First-principles data

With DFT-PBEsol, we obtain for perovskite SrTiO3 with 2 Ca for Sr and 2 Hf for Ti in 8 formula units (one quasi-random cell, stress-free, space group P1, pseudocubic axes a ≤ b ≤ c) (remark: not checked against measurements; the perovskite cell's tilts and polarity may come from its cation order) a largest absolute difference between a cell angle and 90° of 0.1 degrees.